Computed values

low-density amorphous InGaZnO4 (5.53 g/cm³), Zn atom (bonded to 4 O; 2.40 Å from the defect) at interstitial H (charge -1; as a hydroxyl; nearest metals Zn at 2.4 Å, Zn at 2.5 Å, Zn at 2.6 Å, In at 3.3 Å and Ga at 3.4 Å) by r²SCAN (remark: such values missed their lab check; a learned potential made the glass; it may ionize in a larger cell; metals trap two of the electrons, and in HSE06 such forms are almost never as stable as charge +1; includes a lasting rearrangement of the glass; the sign means little, as η is near 1) => quadrupole coupling C_Q of ⁶⁷Zn -14.2 MHz, field-gradient asymmetry η 0.94